DFT-r2SCAN predicts that V2Ni [Fmmm, orthorhombic] has a density of 7.327 g/cm³, a mean distance to the nearest neighbour of 2.489 Å, a lattice constant a of 3.233 Å, a lattice constant b of 3.843 Å, a lattice constant c of 11.72 Å and a mean distance from the V site to its 12 nearest neighbours of 2.611 Å.
DFT-r2SCAN gives BaLaZn3In [P3m1, trigonal] a density of 5.977 g/cm³, a mean distance to the nearest neighbour of 2.979 Å, a lattice constant a of 4.798 Å, a lattice constant c of 8.182 Å, a mean distance from Zn to its 7 nearest neighbours of 3.006 Å and a mean distance from In to its 7 nearest neighbours of 3.070 Å.
DFT-r2SCAN predicts that Cd3Pt4Cu [I4/mmm, tetragonal] has a density of 15.20 g/cm³, a mean distance to the nearest neighbour of 2.777 Å, a lattice constant a of 4.122 Å and a mean distance from the Cu site to its 12 nearest neighbours of 2.807 Å.
DFT-r2SCAN gives LaScSi [P4/nmm, tetragonal] a density of 4.626 g/cm³, a mean distance to the nearest neighbour of 2.973 Å, a lattice constant a of 4.367 Å, a lattice constant c of 7.977 Å and a mean distance from the Sc site to its 8 nearest neighbours of 2.961 Å.
r2SCAN+rVV10 gives Ca3In3S3I2Cl [Cm, monoclinic] a density of 3.860 g/cm³, a mean distance to the nearest neighbour of 2.866 Å, a lattice constant a of 7.072 Å, a lattice constant b of 12.24 Å, a lattice constant c of 8.780 Å and a β of the conventional cell of 105.7 °.
DFT-r2SCAN predicts that ordered Ba0.5Ca0.5Zn0.5Cd0.5 [F-43m, cubic] has a density of 4.698 g/cm³, a mean distance to the nearest neighbour of 3.442 Å, a lattice constant a of 7.949 Å and a mean distance from the Cd site to its 8 nearest neighbours of 3.442 Å.
DFT-r2SCAN predicts that VTi2W3 [P4/mmm, tetragonal] has a density of 12.55 g/cm³, a mean distance to the nearest neighbour of 2.692 Å, a lattice constant a of 3.107 Å, a lattice constant c of 9.567 Å and a mean distance from the Ti site to its 14 nearest neighbours of 2.913 Å.
r2SCAN+rVV10 gives Zr4S2Se5Te [P3m1] a density of 5.152 g/cm³, a mean distance to the nearest neighbour of 2.667 Å, a lattice constant a of 3.780 Å, a lattice constant c of 24.78 Å and a mean distance from the Zr site to its 6 nearest neighbours of 2.687 Å.
DFT-HSE06 predicts that ordered Ga0.5Al0.5P0.75Sb0.25 [Cmm2, orthorhombic] has a density of 3.776 g/cm³, a mean distance to the nearest neighbour of 2.422 Å, a lattice constant a of 7.976 Å, a lattice constant b of 7.984 Å, a lattice constant c of 5.637 Å and a mean distance from P to its 4 nearest neighbours of 2.404 Å.
DFT-r2SCAN gives TiCr3N4 [Pm-3m, cubic] (remark: not the ground state) a density of 5.891 g/cm³, a mean distance to the nearest neighbour of 2.092 Å, a lattice constant a of 4.184 Å, a mean distance from Ti to its 6 nearest neighbours of 2.092 Å and a mean distance from Cr to its 6 nearest neighbours of 2.092 Å.
DFT-r2SCAN predicts that YPdAl5 [P4/mmm, tetragonal] has a density of 4.303 g/cm³, a mean distance to the nearest neighbour of 2.677 Å, a lattice constant a of 4.303 Å, a lattice constant c of 6.882 Å and a mean distance from the Pd site to its 8 nearest neighbours of 2.557 Å.
DFT-r2SCAN predicts that Li4Co [I4/m, tetragonal] has a density of 1.805 g/cm³, a mean distance to the nearest neighbour of 2.611 Å, a lattice constant a of 7.816 Å, a lattice constant c of 2.611 Å and a mean distance from the Li site to its 2 nearest neighbours of 2.611 Å.
Experimentally, NbP2 (C2/m) has a density of 5.392 g/cm³ (X-ray). DFT-r2SCAN gives NbP2 (niobium diphosphide) [Immm, orthorhombic] a density of 5.254 g/cm³, a mean distance to the nearest neighbour of 2.450 Å, a lattice constant a of 3.369 Å, a lattice constant b of 4.745 Å, a lattice constant c of 12.25 Å and a mean distance from the Nb site to its 8 nearest neighbours of 2.602 Å.
DFT-r2SCAN gives Re9CN2 [P-62m, hexagonal] a density of 19.37 g/cm³, a mean distance to the nearest neighbour of 2.285 Å, a lattice constant a of 4.888 Å, a lattice constant c of 7.106 Å, a mean distance from N to its 6 nearest neighbours of 2.152 Å and a mean distance from C to its 6 nearest neighbours of 2.147 Å.
DFT-r2SCAN predicts that TiZrGe [I4/mmm, tetragonal] has a density of 6.404 g/cm³, a mean distance to the nearest neighbour of 2.637 Å, a lattice constant a of 3.853 Å, a lattice constant c of 14.79 Å and a mean distance from the Zr site to its 8 nearest neighbours of 2.812 Å.
DFT-r2SCAN predicts that SrW2Si2C [P4/mmm, tetragonal] has a density of 8.768 g/cm³, a mean distance to the nearest neighbour of 2.357 Å, a lattice constant a of 4.207 Å, a lattice constant c of 5.602 Å and a mean distance from the W site to its 2 nearest neighbours of 2.103 Å.
DFT-r2SCAN gives CuPt3 [P4/mmm] a density of 18.73 g/cm³, a mean distance to the nearest neighbour of 2.668 Å, a lattice constant a of 2.747 Å, a lattice constant c of 7.622 Å and a mean distance from the Cu site to its 12 nearest neighbours of 2.677 Å.
DFT-PBEsol predicts that Ba2CuSeO6 [Fm-3m, cubic] has a density of 6.872 g/cm³, a mean distance to the nearest neighbour of 2.073 Å, a lattice constant a of 7.916 Å and a mean distance from the Cu site to its 6 nearest neighbours of 2.096 Å.
r2SCAN+D3(BJ) gives ordered Si0.25Ge0.75SSe [P1, triclinic] a density of 3.682 g/cm³, a mean distance to the nearest neighbour of 2.237 Å, a lattice constant a of 6.297 Å, a lattice constant b of 6.695 Å, a lattice constant c of 7.775 Å and a mean distance from Si to its 4 nearest neighbours of 2.209 Å.
DFT-r2SCAN gives LiKSSe4 [I-4, tetragonal] a density of 3.050 g/cm³, a mean distance to the nearest neighbour of 2.403 Å, a lattice constant a of 7.477 Å, a lattice constant c of 7.674 Å and a mean distance from the Se site to its first shell of neighbours of 2.216 Å.
r2SCAN+D3(BJ) predicts that LaSc2H3At6 [Cm] has a density of 7.465 g/cm³, a mean distance to the nearest neighbour of 2.634 Å, a lattice constant a of 6.954 Å, a lattice constant b of 12.05 Å, a lattice constant c of 8.251 Å and a β of the conventional cell of 106.3 °.
DFT-r2SCAN gives Rb2MoCl4Br2 [I4/mmm] a density of 3.468 g/cm³, a mean distance to the nearest neighbour of 2.687 Å, a lattice constant a of 7.138 Å, a lattice constant c of 10.68 Å and a mean distance from the Rb site to its 12 nearest neighbours of 3.642 Å.
DFT-r2SCAN predicts that Cu3BiSe4 [P-43m, cubic] has a density of 6.344 g/cm³, a mean distance to the nearest neighbour of 2.446 Å, a lattice constant a of 5.721 Å and a mean distance from the Bi site to its 4 nearest neighbours of 2.724 Å.
DFT-r2SCAN gives Pt4AgTi5 [Pmmm, orthorhombic] a density of 12.06 g/cm³, a mean distance to the nearest neighbour of 2.758 Å, a lattice constant a of 2.807 Å, a lattice constant b of 3.928 Å, a lattice constant c of 14.08 Å and a mean distance from Ti to its 12 nearest neighbours of 2.801 Å.
DFT-r2SCAN gives In2AlNAs2 [Cm, monoclinic] a density of 5.422 g/cm³, a mean distance to the nearest neighbour of 2.186 Å, a lattice constant a of 12.92 Å, a lattice constant b of 3.956 Å, a lattice constant c of 5.521 Å and a β of the conventional cell of 114.1 °.
DFT-r2SCAN gives CsAgC2 [P4/mmm, tetragonal] a density of 3.612 g/cm³, a mean distance to the nearest neighbour of 1.989 Å, a lattice constant a of 4.796 Å, a lattice constant c of 5.291 Å and a mean distance from the Cs site to its 8 nearest neighbours of 3.448 Å.
DFT-r2SCAN gives BaNiGa2 [R-3m, rhombohedral] a density of 6.152 g/cm³, a mean distance to the nearest neighbour of 2.713 Å, a lattice constant a of 4.171 Å, a lattice constant c of 18.03 Å and a mean distance from the Ni site to its 6 nearest neighbours of 2.466 Å.
DFT-r2SCAN gives ordered Cd0.25Zn0.75S0.25Te0.75 [R3m, rhombohedral] a density of 5.430 g/cm³, a mean distance to the nearest neighbour of 2.516 Å, a lattice constant a of 8.529 Å, a lattice constant c of 10.54 Å and a mean distance from the Zn site to its 4 nearest neighbours of 2.588 Å.
DFT-HSE06 gives YBi3O4Se2 [Amm2] a density of 8.577 g/cm³, a mean distance to the nearest neighbour of 2.454 Å, a lattice constant a of 5.453 Å, a lattice constant b of 5.453 Å, a lattice constant c of 12.21 Å and a mean distance from Bi to its 4 nearest neighbours of 2.287 Å.
r2SCAN+rVV10 gives PbHgSe2 [R3m, rhombohedral] a density of 7.255 g/cm³, a mean distance to the nearest neighbour of 2.703 Å, a lattice constant a of 4.325 Å and a mean distance from the Pb site to its 4 nearest neighbours of 2.906 Å.
DFT-PBEsol gives Pt4Ni6LiAu [I4/mmm, tetragonal] a density of 14.55 g/cm³, a mean distance to the nearest neighbour of 2.594 Å, a lattice constant a of 3.753 Å, a lattice constant c of 21.65 Å and a mean distance from the Ni site to its 12 nearest neighbours of 2.620 Å.
DFT-r2SCAN gives AuPd2 [Immm, orthorhombic] a density of 14.34 g/cm³, a mean distance to the nearest neighbour of 2.808 Å, a lattice constant a of 2.817 Å, a lattice constant b of 3.982 Å, a lattice constant c of 8.462 Å and a mean distance from the Pd site to its 12 nearest neighbours of 2.817 Å.